{"compound": "V3CoRh2", "space_group": "Cmmm, No. 65", "method": "r²SCAN", "average partial charge on vanadium by Bader partitioning [e]": 0.98, "average partial charge on cobalt by Bader partitioning [e]": -0.74, "average partial charge on rhodium by Bader partitioning [e]": -1.11}
{"compound": "Hf5Zr3", "space_group": "Pmm2", "method": "r²SCAN", "imaginary part of the interband dielectric function at 3 eV": 19, "imaginary part of the interband dielectric function at 5 eV": 7.1}
{"compound": "NaBaNpBr6", "space_group": "P-31c, No. 163", "method": "r2SCAN+U", "average volume per atom [Å3/atom]": 38}
{"compound": "MgGaF6", "space_group": "Fm-3m", "method": "r²SCAN", "Drude plasma frequency [eV]": 1.52, "root mean square (RMS) electron velocity on the Fermi surface [×10⁵ m/s]": 1.37, "λ × ρ0 [×10⁻¹⁶ Ω m²]": 30.2, "current spin polarization [%]": -100}